DFT results

Compound & Space group & Case & Functional & ¹⁴N nuclear quadrupole coupling constant [MHz] & Spin density integrated over the atom's Voronoi cell [electrons] \\
\hline
beta-silicon nitride & P6$_3$/m, No. 176 & silicon interstitial, charge +3, spin 1/2, about Cs symmetry, nucleus: N with 4 Si at 1.81 to 1.90 Å, 4.07 Å from the atom with the most spin & r2SCAN on HSE06 geometries & -0.68 & 0.004 \\